Simulation summary

formula  symmetry  system  functional  remark  substitution energy [eV]
As2 Ge1 Hf6  P31m  substitutional titanium on the hafnium site (Ti_Hf) (12-fold site), 1 of 18 replaced  MACE-MPA-0 (machine-learned potential)  -  -0.15
Ca1 Cu1 O2  P4/mmm  substitutional cadmium on the copper site (Cd_Cu), 1 of 8 replaced  DFT (LDA)  doubtful: it includes the strain energy of another functional's geometry  0.29
Mg2BeCdS4  R3m  In substituting for Cd (site 1 of 2), 1 in 6  DFT-PBEsol  -  1.25
Ga4 Hg1 Sb4 Se1  R3m  substitutional germanium on the gallium site (Ge_Ga) (site 4 of 4), 1 of 16 replaced  DFT-PBEsol  -  0.86
ω-titanium  -  scandium substitutional (Sc_Ti) (14-fold site), 1 of 36 replaced  rev-vdW-DF2  doubtful: it includes the strain energy of another functional's geometry  0.18
SiGe  R3  Sb substituting for Ge (next to 2 Ge and 2 Si), 1 in 16  TM  doubtful: it includes the strain energy of another functional's geometry  0.57
Ge1 Ir1 Mg1  P-62m  substitutional indium on the germanium site (In_Ge) (next to 3 Ir and 6 Mg), 1 of 9 replaced  MS-PBEl  doubtful: it includes the strain energy of another functional's geometry  1.19
As2 Ga3 In1 N2  Pm  substitutional tin on the arsenic site (Sn_As) (next to 3 Ga and 1 In), 1 of 8 replaced  r2SCAN+SOC  doubtful: it includes the strain energy of another functional's geometry  2.13
W2IrCo  P4/mmm  Cu substituting for Co, 1 in 8  hybrid DFT (HSE06)  -  0.26
Al3 La2 Pd4 Zn1  C222  substitutional gallium on the aluminum site (Ga_Al) (4-fold site), 1 of 9 replaced  hybrid DFT (HSE06)  doubtful: it relaxed to a cell whose proportions differ from the given one's by over 8%  -0.03
Cu2Al2S3Te  C2  As substituting for Te, 1 in 4  PET-OMat-S (machine-learned potential)  -  0.46
Rh2 Sn1 Y1  I4/mmm  substitutional gallium on the tin site (Ga_Sn), 1 of 8 replaced  PET-OMAD-S (machine-learned potential)  -  0.08
double perovskite barium lutetium tantalate  -  substitutional lanthanum on the barium site (La_Ba), 1 of 8 replaced  hybrid DFT (HSE06)  doubtful: it includes the strain energy of another functional's geometry  1.44
Pd2 Pt5 Y1  Pbam  substitutional zinc on the palladium site (Zn_Pd), 1 of 8 replaced  r2SCAN+SOC  doubtful: it includes the strain energy of another functional's geometry  -0.72
Hf4 Mo1 Pd1  P4/mmm  substitutional tantalum on the hafnium site (Ta_Hf) (next to 9 Hf, 1 Mo and 4 Pd), 1 of 16 replaced  DFT (r2SCAN)  -  0.49
MgAu2F8  C2/m  Cl substituting for F (site 1 of 3), 1 in 24  rVV10  -  1.61
ilmenite-type MgGeO3  R-3  C substituting for Ge, 1 in 8  hybrid DFT (HSE06)  doubtful: it includes the strain energy of another functional's geometry  3.53
C2 Hf1 In2 V3  P3m1  substitutional titanium on the vanadium site (Ti_V) (site 3 of 3), 1 of 12 replaced  DFT (r2SCAN)  -  -0.86
Hg1 Pb3 Sn2 Te6  Pm  substitutional aluminum on the lead site (Al_Pb) (site 2 of 3), 1 of 6 replaced  DFT (r2SCAN)  -  0.45
strontium hydride iodide  -  substitutional sulfur on the iodine site (S_I) in a sheet, 1 of 8 replaced  r2SCAN+rVV10  -  2.00
silver indium selenide  R-3m  substitutional beryllium on the indium site (Be_In), 1 of 7 replaced  DFT (r2SCAN)  -  0.97
Nb3Ir  Pm-3n  Zr substituting for Ir, 1 in 8  PET-OMAD-S (machine-learned potential)  -  2.31
Al3 Pt2  P-3m1  substitutional scandium on the aluminum site (Sc_Al) (6-fold site), 1 of 18 replaced  optB88-vdW  doubtful: it includes the strain energy of another functional's geometry  -0.07
Ir4 La2 Sb3 Sc1  C222  substitutional copper on the iridium site (Cu_Ir) (site 1 of 3), 1 of 12 replaced  hybrid DFT (HSE06)  -  0.53